Calculated properties

* Ca3Au2Pb3 (P-62m): DFT (r2SCAN) magnetization M 0.00 Bohr magnetons per atom
* YCuTe2 (I-42d): r2SCAN+rVV10 density 5.19 g/cm³, decomposition energy (negative if stable) 280 meV per atom, cohesion energy 4.17 eV atom⁻¹
* (1 0 3) TaFeSi2 surface (Immm, No. 71): DFT (r2SCAN) surface energy σ 2.15 J/m2
* Rh2Pt7 (P-31m, No. 162): DFT (r2SCAN) volume per atom 15.1 Å³/atom
* Ti6PdZn (Pm-3, No. 200): DFT (r2SCAN) mean formation energy of a set of vacancies 2.30 eV
* Ta8Al (I4/mmm, No. 139): DFT (PBEsol) density 15.57 g/cm³, decomposition energy (negative if stable) 51 meV per atom, DOS at E_F 1.08 per eV per atom
* Bi5In2O12 (C2/m, No. 12): DFT (r2SCAN) (remark: the magnetic order is undecided) magnetization M 0.05 Bohr magnetons per atom
* Li3ScO3 (R-3, No. 148): DFT (r2SCAN) shear modulus 78 GPa, Young's modulus of elasticity 189 GPa
* In4GeS4 (Pa-3, No. 205), interstitial Zn (Zn(i)): the study of a defect (r2SCAN, against HSE06's band edges) ΔH_f of the defect at E_F = E_VBM + E_g/2 in its most favorable growth limit 0.32 eV, midgap interstitial formation energy E_form relative to the elemental phase -0.19 eV
* MgBe2Se3 (Cc, No. 9): hybrid DFT (HSE06) computed smallest direct gap 3.83 eV
* Bi4Ta2O11 (P-1, No. 2): an optimally tuned hybrid (PBE-based, with a spin-orbit correction) computed difference between the minimum direct gap and the fundamental gap with the optimally tuned hybrid functional 0.04 eV
* (2 0 -1) Mg2NbN3 surface (C2/c, No. 15): DFT (r2SCAN) VBM depth below vacuum 5.03 eV
* Ti8ON3 (C2/m, No. 12), neutral vacancy on the N sublattice (V(N)), nitrogen chemical potential at its upper limit: DFT (r2SCAN) formation energy E_f 4.32 eV
* BeHgGe2P4 (I-4, No. 82): DFT (r2SCAN) (remark: no self-trapped carrier was found) self-trapping energy E_ST of a hole 0.00 eV
* (1 0 0) K2CuTaO4 surface (P4/mmm, No. 123): DFT (r2SCAN) (remark: may be polar) surface energy σ 0.85 J/m2
* CaB6 (Pm-3m), (111) surface: DFT (PBEsol) work function φ 4.67 eV; vs expt.: CaB6 (Pm-3m): work function = 2.86 eV (Richardson constant 2.6 A/cm2K2)